DFT results

compound  system  theory  remark  net charge on Si from ground-state IAO population analysis [e]
SiO2 on Si(001)  Si atom (bonded to 1 O at 1.68 Å and 3 Si at 2.33 to 2.58 Å; 1.4 Å from the defect's centre; 0.7 Å into the Si from the interface) at an O vacancy (charge 0; 0.3 Å into the Si from the interface) in a stack  HSE  one small model of the interface  0.55